LAK ΔSCF on r2SCAN geometries predicts that the O atom (of those within 4 Å) whose 1s level changes most at an O vacancy holding one H (charge -1; with two electrons trapped on metals) in amorphous In-Ga-Zn oxide (In:Ga:Zn = 3:1:2) (remark: not checked against measurements; a learned potential made the glass; most sites may ionize in a larger cell; some sites aren't minima in HSE06; some sites include a lasting rearrangement of the glass; most sites are probably less stable than at charge +1) has a scatter (1σ) of the core-level O 1s binding-energy shift (over 22 sites) of 0.44 eV.